DD-PBE0 on HSE06 geometries run on theta-alumina, hafnium-on-aluminum substitution next to an aluminum vacancy (Hf(Al)–V(Al)), charge -1, spin 1/2, on the Al site with 4 O at a mean 1.77 Å and the Al site with 6 O at a mean 1.93 Å, about Cs symmetry, nucleus: Al with 6 O at 1.84 to 1.97 Å, part of the defect, 3.48 Å from the atom with the most spin (remark: the isotropic part lacks core polarization) finished: isotropic component of the aluminum-27 hyperfine interaction = -0.25 MHz, axial part b of the aluminum-27 hyperfine interaction (A∥ = A_iso + 2b) = 0.47 MHz
PBEsol on HSE06 geometries run on aluminum nitride, carbon-on-nitrogen substitution next to a hafnium-on-aluminum substitution (C(N)–Hf(Al)), charge -1, spin 1/2, about Cs symmetry, nucleus: Al with 4 N at 1.85 to 1.91 Å, 5.29 Å from the atom with the most spin (remark: the isotropic part lacks core polarization) finished: isotropic component of the aluminum-27 hyperfine interaction = 42.4 MHz, axial part b of the aluminum-27 hyperfine interaction (A∥ = A_iso + 2b) = 1.30 MHz